an O vacancy near the interface of amorphous HfO2 on amorphous InGaZnO4 (2.7 Å into the amorphous InGaZnO4 from interface 1, at a site bonded to 1 Ga + 1 In + 1 Zn) was studied in DFT-r2SCAN (remark: one site in one model; one charge is only metastable; the glass itself may hold the carrier; the same calculation in HSE06 missed its lab check), where its thermodynamic transition level ε(+1/0) relative to the valence band maximum of amorphous InGaZnO4 equals 1.59 eV.